Computed values

Within detailed balance with unit sticking on RPBE//rev-vdW-DF2, BHF<sub>2</sub> on Ru(0001) (remark: the same calculation in rev-vdW-DF2 missed its lab check on binding energies) is found to have a log10 k<sub>des</sub> (s⁻¹) at 200 °C of 12.0, a log10 k<sub>des</sub> (s⁻¹) at 300 °C of 12.6 and a log10 k<sub>des</sub> (s⁻¹) at 400 °C of 13.0.

Within detailed balance with unit sticking on rev-vdW-DF2, CH3NC(CH3)NCH2 adsorbed on Al/Co-terminated CoAl(110) (remark: this method missed its lab check on binding energies) is found to have a log10 k<sub>des</sub> (s⁻¹) at 200 °C of -11.2, a log10 k<sub>des</sub> (s⁻¹) at 300 °C of -5.7 and a log10 k<sub>des</sub> (s⁻¹) at 400 °C of -1.8.

CH<sub>3</sub>Cl adsorbed on the Si-terminated CoSi<sub>2</sub>(111) surface was studied in detailed balance with unit sticking on rev-vdW-DF2 (remark: this method missed its lab check on binding energies), where its log10 k<sub>des</sub> (s⁻¹) at 200 °C equals 11.7, its log10 k<sub>des</sub> (s⁻¹) at 300 °C equals 12.0 and its log10 k<sub>des</sub> (s⁻¹) at 400 °C equals 12.2.

SiF<sub>2</sub> on (131)-oriented C54 TiSi<sub>2</sub> with a mixed Si/Ti terminating layer (crystal axes chosen so that a < b < c) was studied in detailed balance with unit sticking on RPBE//rev-vdW-DF2 (remark: the same calculation in rev-vdW-DF2 missed its lab check on binding energies), where its log10 k<sub>des</sub> (s⁻¹) at 200 °C equals -3.0, its log10 k<sub>des</sub> (s⁻¹) at 300 °C equals 0.5 and its log10 k<sub>des</sub> (s⁻¹) at 400 °C equals 2.9.

Within detailed balance with unit sticking on optB88-vdW//rev-vdW-DF2, the (CH₃)₂NNH₂/Rh(111) adsorption system (remark: the same calculation in rev-vdW-DF2 missed its lab check on binding energies) is found to have a log10 k<sub>des</sub> (s⁻¹) at 200 °C of 0.4, a log10 k<sub>des</sub> (s⁻¹) at 300 °C of 3.4 and a log10 k<sub>des</sub> (s⁻¹) at 400 °C of 5.5.

Within detailed balance with unit sticking on rev-vdW-DF2, NH<sub>3</sub> on Mo(321) (remark: this method missed its lab check on binding energies) is found to have a log10 k<sub>des</sub> (s⁻¹) at 200 °C of 3.4, a log10 k<sub>des</sub> (s⁻¹) at 300 °C of 5.4 and a log10 k<sub>des</sub> (s⁻¹) at 400 °C of 6.7.

adsorbed cyclopentadiene (C5H6) on Ir(111) was studied in detailed balance with unit sticking on r²SCAN+rVV10//rev-vdW-DF2 (remark: the same calculation in rev-vdW-DF2 missed its lab check on binding energies), where its log10 k<sub>des</sub> (s⁻¹) at 200 °C equals -11.3, its log10 k<sub>des</sub> (s⁻¹) at 300 °C equals -6.1 and its log10 k<sub>des</sub> (s⁻¹) at 400 °C equals -2.4.

HI adsorbed on Al/Ir-terminated IrAl(110) was studied in detailed balance with unit sticking on rev-vdW-DF2 (remark: this method missed its lab check on binding energies), where its log10 k<sub>des</sub> (s⁻¹) at 200 °C equals 8.8, its log10 k<sub>des</sub> (s⁻¹) at 300 °C equals 9.8 and its log10 k<sub>des</sub> (s⁻¹) at 400 °C equals 10.5.